Simulation summary

thortveitite-type indium disilicate, H_O center (site 3 of 3), 1 out of 28 / r2SCAN / lattice constant a: 6.732 Å / lattice constant b: 8.651 Å / lattice constant c: 4.706 Å / mean distance from the doped site to its nearest neighbour: 1.497 Å / change in volume per atom: 1.291 %
alpha-tin, Y_Sn center, 1 out of 32 / PBEsol (remark: doubtful) / substitution energy: 0.9 eV